GGA-PBEsol gives the (100) surface of TiSi (Cmmm) (12.6 Å film) (remark: doubtful) a density of states within about 0.2 eV of the Fermi energy of 0.592 states/eV per atom.